Computed values

Calculations on Co_Se defect in a free-standing 2H-MoSe2 monolayer with r²SCAN+rVV10 (remark: such values missed their lab check) yield a trap level E_t − E_v (0/+) of 0.31 eV, a donor ionization energy (0/+) of 1.26 eV, a (+1/0) charge transition level relative to the vacuum level of -5.27 eV, an acceptor ionization energy (-/0) of 1.43 eV, a trap depth E_c − E_t (-/0) of 0.14 eV and a (0/-1) charge transition level relative to the vacuum level of -4.15 eV.